Crystal  System  Method  Remark  Adiabatic ionisation potential (AIP) [eV]
gaseous C5Me5  name: pentamethylcyclopentadienyl radical  r2SCAN-D4//ωB97X-D3(BJ)  -  6.61
gaseous Re(NMe2)  name: (dimethylamido)rhenium  CCSD(T)//ωB97X-D3(BJ)  not checked against measurements; a ground state's spin is unsure  6.81